Calculated properties

Within MS-B86bl, InGa5N3PAs2 [Cm] (remark: doubtful: it includes the strain energy of another functional's geometry) is found to have an In₆N₃PAs₂–Ga₆N₃PAs₂ mixing energy (P31m endmembers as reference) of 65.43 meV/atom.